Relaxed structures from a DFT study of these cases:
- bulk polar (Pca21) HfO2; stress-free
- bulk hcp Ru; stress-free
- a shorted capacitor of polar (Pca21) HfO2 (111) between Ru(0001) electrodes; 6 cation planes thick, hcp Ru strained to fit the film, abrupt single-domain model

They can include metastable forms, forms that only their symmetry keeps from distorting, and reference structures, such as a clean host or a free molecule. Many lattices were held, and may come from another functional. Learned potentials proposed many of the starting structures, and made any amorphous part.

A periodic stack of film and electrode (24 Hf, 47 O and 42 Ru atoms), relaxed in r2SCAN+rVV10 with its third lattice vector free:
113
Lattice="-3.4706 6.1986 0 -7.2375 0 0 0.7025 -1.4286 30.635" pbc="T T T"
Hf -8.808 3.228 0.141
O -3.429 2.027 0.539
O -6.816 2.903 1.021
O -8.926 5.442 0.989
O -0.48 0.477 1.761
O -4.582 3.633 2.062
O -3.353 0.099 2.157
O -8.985 3.228 2.317
Hf -3.433 2.09 2.735
Hf -7.193 2.153 2.887
Hf -8.576 5.255 2.97
Hf -5.08 5.356 2.99
O -5.364 1.164 3.454
O -6.853 4.22 3.544
O -1.633 1.188 3.811
O -3.204 5.086 3.794
O -3.567 2.579 4.719
O -7.042 2.352 5.104
O -8.523 5.277 5.228
O -5.211 5.28 5.205
Hf -5.216 1.267 5.655
Hf -6.861 4.26 5.8
Hf -3.328 4.358 5.782
Hf -1.54 1.201 5.89
O -6.986 0.259 6.371
O -3.447 0.587 6.437
O -5.062 3.149 6.534
O -8.925 3.17 6.7
O -6.697 4.527 7.88
O -5.319 1.181 8.01
O -3.566 4.507 8.027
O -1.599 0.831 8.057
Hf -3.566 0.23 8.592
Hf -5.205 3.194 8.648
Hf -7.008 0.228 8.694
Hf -8.919 3.304 8.797
O -3.378 2.213 9.168
O -7.086 2.474 9.363
O -8.743 5.256 9.396
O -0.52 0.23 10.513
O -4.737 3.753 10.541
O -3.217 0.035 10.652
O -9.052 3.229 10.917
O -5.443 1.144 11.252
Hf -3.538 2.068 11.421
Hf -7.309 2.053 11.599
Hf -8.607 5.269 11.654
Hf -5.133 5.292 11.86
O -6.9 4.065 12.089
O -1.809 1.209 12.468
O -3.159 5.083 12.566
O -4.257 2.707 13.107
O -4.42 -0.285 13.471
O -6.846 1.99 13.622
O -5.291 5.349 13.972
O -8.862 3.372 14.114
Hf -3.493 4.087 14.532
Hf -7.03 4.156 14.503
Hf -5.168 1.22 14.625
Hf -1.332 1.185 14.611
O -6.786 -0.066 15.104
O -3.236 1.626 15.156
O -5.31 3.228 15.252
Ru -6.135 0.313 17.172
Ru -3.358 1.298 17.216
Ru -8.065 2.217 17.245
Ru -7.515 4.83 17.212
Ru -1.414 -0.473 17.293
Ru -5.454 3.115 17.284
Ru -2.804 3.953 17.32
Ru -2.954 -0.2 19.298
Ru -7.577 0.707 19.296
Ru -4.985 1.563 19.26
Ru -2.358 2.457 19.32
Ru -7.012 3.371 19.319
Ru -4.38 4.235 19.333
Ru -9.019 5.124 19.337
Ru -1.404 -0.474 21.413
Ru -6.032 0.418 21.409
Ru -3.437 1.292 21.394
Ru -8.054 2.183 21.411
Ru -5.451 3.053 21.412
Ru -2.844 3.944 21.422
Ru -7.474 4.835 21.418
Ru -2.94 -0.194 23.543
Ru -4.974 1.572 23.543
Ru -5.554 -1.083 23.562
Ru -7.582 0.701 23.558
Ru -2.361 2.472 23.561
Ru -7.006 3.34 23.565
Ru -4.383 4.235 23.566
Ru -6.035 0.411 25.647
Ru -3.424 1.294 25.638
Ru -1.407 -0.478 25.682
Ru -8.08 2.162 25.694
Ru -5.428 3.051 25.659
Ru -2.834 3.954 25.71
Ru -7.46 4.846 25.657
Ru -5.466 -0.983 27.729
Ru -2.925 -0.234 27.689
Ru -7.581 0.632 27.715
Ru -4.933 1.59 27.653
Ru -6.962 3.32 27.665
Ru -4.458 4.222 27.718
Ru -2.422 2.449 27.765
O -7.001 3.033 29.67
O -0.344 0.178 29.797
O -4.867 -0.313 29.907
O -2.526 2.752 29.937
Hf -3.058 -1.39 30.508
Hf -4.392 1.762 30.46
Hf -9.99 4.746 30.471
O -4.698 3.868 30.575
